Computed values

With OFR2, we obtain for Pb_Si (site 8 of 10) in GeSi10Sn (Pmm2, #25) (sublattice concentration 1/20) (remark: doubtful: it includes the strain energy of another functional's geometry) a substitution energy of 1.07 eV.